compound  space group  functional  calculated min. direct gap [eV]
trigonal PtSn2S6  P-3m1, #164  rev-vdW-DF2  1.487